| Compound | Space group | System | measured | Method | Remark | Result |
|---|---|---|---|---|---|---|
| strontium tin bromide SrSnBr4 | #12 | - | - | perturbation theory (r2SCAN) | - | electronic dielectric constant supplied to AMSET 3.8 |
| tantalum niobium boride Ta4NbB6 | #65 | - | - | r2SCAN, from the optical spectrum | - | intraband plasma frequency 5.19 eV |
| weberite-type Ca2Sb2O7 | - | - | - | an optimally tuned hybrid (PBE-based, with a spin-orbit correction) | - | offset of the lowest direct gap above the band gap, calculated with the optimally tuned hybrid 0.31 eV |
| Cd2SiO4 | #148 | - | Cd2SiO4 (Fddd): size of the birefringence = 0.014 (at 589 nm) | an independent-particle absorption spectrum (r2SCAN, shifted to HSE06's gap) | - | theoretical optical absorption edge minus bandgap 0.48 eV; Δn at 589 nm 0.025; refractive index at 589 nm 1.74 |
| TlLaS2 | R-3m | - | - | r2SCAN+rVV10 | - | LTC in the direction of easiest heat flow at 300 K from the phonon Boltzmann equation at the r2SCAN level 2.05 W/(m·K) |
| terbium lead telluride Tb2PbTe | #166 | temperature: 300 | - | r2SCAN meta-GGA | without scattering by electrons; metallic, and in good metals electrons carry most of the heat; the lattice part leaves out scattering by electrons, so may be too high | LTC in the direction of easiest heat flow at 300 K from the phonon Boltzmann equation at the r2SCAN level 10.12 W/(m·K); average lattice thermal conductivity κ_L at 300 K without isotope scattering (Boltzmann transport equation, r2SCAN) 10.02 W/(m·K); r2SCAN-BTE κ_l ∥ a at 300 K 10.12 W/(m·K); b-axis κ_l at T = 300 K obtained by solving the BTE with the r²SCAN functional 10.12 W/(m·K); c-axis phonon thermal conductivity κ_ph at T = 300 K (Boltzmann transport equation, r²SCAN meta-GGA) 9.35 W/(m·K) |
| gallium aluminum oxide GaAl3O6 | #2 | - | - | HSE06 hybrid DFT | - | E_form -2.84 eV atom⁻¹ |
| Sc4ZrN4 | I4/m | - | - | r2SCAN, Reuss's bound at 300 K | - | bulk modulus (Reuss bound) at 300 K calculated with r²SCAN 169.5 GPa |